Computed values

With PET-OMat-S (machine-learned potential), we obtain for As2NiTi6 in No. 189 a volume of 15.8 Å³/atom.
Calculations on As4CdLi4Mg2Zn in No. 121 with PBEsol yield a computed band gap of 0.89 eV.
With SevenNet-l3i5 (machine-learned potential), we obtain for Ca2Ga3SiY6 in No. 107 (remark: doubtful: it relaxed to a cell whose proportions differ from the given one's by over 8%) an elastic constant C44 of 17.84 GPa, a Poisson's ratio (Hill average) of 0.341, a longitudinal speed of sound in a polycrystal of 3.813 km/s, a transverse speed of sound in a polycrystal of 1.873 km/s and an elastic Debye temperature of 208.8 K.
Calculations on Ga3AlAs3N in R3m with HSE06 yield a formation energy of -0.31 eV/atom.
With LDA, we obtain for AlCaMgZn2 in No. 119 (ε_biax = -0.75% in the (001) plane) a computed band gap of 0.00 eV.
Calculations on AlHfNi6 in No. 187 with PBEsol yield a formation energy of -0.43 eV/atom.
Calculations on Ta2HfW5 in Pmm2 with MS-B86bl yield a volume of 17.0 Å³/atom.
With HSE06, we obtain for Al4CO4 (aluminum tetraoxycarbide) in No. 36 (under uniaxial strain of +1.5% in the [001] direction) a computed smallest direct gap of 5.231 eV, an energy relative to the unstrained cell of 1.463 meV/atom and a uniaxial stress, positive in tension of 2.553 GPa.
With LDA, we obtain for RuV2 in No. 123 a density of states within about 0.2 eV of the Fermi level of 0.851 states/eV per atom.
With r2SCAN, we obtain for AuPdSn4 in No. 123 a phonon-limited resistivity at 300 K of 17.5 μΩ cm.
Calculations on Ag3SSe3Ta in No. 160 with PBEsol yield a bulk modulus of 26 GPa.
With PBEsol+U, we obtain for MgPb3S4 in No. 12 a volume of 23.7 Å³/atom.
With r2SCAN, we obtain for WGe2 in I4/mmm (+1.5% uniaxial strain along [100], other dimensions held) a lowest optical phonon at the zone centre (negative if imaginary) of 159.8 cm⁻¹.
Calculations on ordered Si0.5Sn0.5 in No. 8 with PBEsol yield a volume of 21.1 Å³/atom.
With LDA, we obtain for NbW2 in No. 63 (+2.4% biaxial (100) strain at constant perpendicular cell length) a density of states within about 0.2 eV of the Fermi level of 0.438 states/eV per atom, an energy relative to the unstrained cell of 36.60 meV/atom and a mean in-plane stress, positive in tension of 14.57 GPa.
Calculations on HfMoSi in No. 46 with HSE06 yield a computed band gap of 0.00 eV.